amorphous InGaZnO4 with a low mass density of 5.53 g cm⁻³, O vacancy (charge +1; the missing O was bonded to 2 In and 1 Ga; nearest metals Ga at 1.8 Å, In at 2.4 Å, In at 3.0 Å, Zn at 3.1 Å and In at 3.4 Å)
functional: r2SCAN meta-GGA
remark: not checked against measurements; a learned potential made the glass; it may ionize in a larger cell; this form is never the stable one in HSE06
overall ESR hyperfine broadening from In, Ga and H nuclei (standard deviation σ): 100.1 mT
root-mean-square width of the entire electron spin resonance spectrum arising from indium, gallium and hydrogen hyperfine interactions (neglecting the nucleus that broadens it most): 37.3 mT
PR_spin (fraction of cell, ≈170 atoms): 0.034

amorphous indium-gallium oxide (2:1 In:Ga), O vacancy holding one H (charge 0; as H on metal; the missing O was bonded to 2 In and 2 Ga; nearest metals Ga at 1.9 Å, Ga at 2.1 Å, In at 2.2 Å, In at 2.6 Å and Ga at 3.4 Å)
functional: LAK on r²SCAN geometries
remark: not checked against measurements; a learned potential made the glass; it may ionize in a larger cell; this form is never the stable one in HSE06
overall ESR hyperfine broadening from In, Ga and H nuclei (standard deviation σ): 486.2 mT
root-mean-square width of the entire electron spin resonance spectrum arising from indium, gallium and hydrogen hyperfine interactions (neglecting the nucleus that broadens it most): 29.8 mT
PR_spin (fraction of cell, ≈180 atoms): 0.036